{"formula": "MgAlCrO4 spinel", "sg": "Imma", "xc": "Boltzmann equation in the hybrid HSE06", "remark": "without scattering by spins", "lattice thermal conductivity anisotropy ratio κ_max/κ_min at 300 K (BTE, HSE06)": 1.16, "κ_L along the lowest-κ direction at 300 K (HSE06, BTE) [W/m-K]": 38.43, "directionally averaged HSE06 κ_L at 300 K [W/m-K]": 42.1}
{"formula": "InSiS3", "sg": "P-31m", "xc": "Boltzmann equation in the hybrid HSE06+D3", "remark": "relaxed again to a c axis 7% shorter than its try's", "lattice thermal conductivity anisotropy ratio κ_max/κ_min at 300 K (BTE, HSE06)": 2.48, "κ_C/(κ_P + κ_C) at 300 K (phonon BTE, HSE06) [%]": 2.92, "average phonon linewidth as a percentage of frequency at 300 K from a BTE calculation at the HSE06 level [%]": 1.96, "κ_L along the lowest-κ direction at 300 K (HSE06, BTE) [W/m-K]": 2.77, "directionally averaged HSE06 κ_L at 300 K [W/m-K]": 5.5}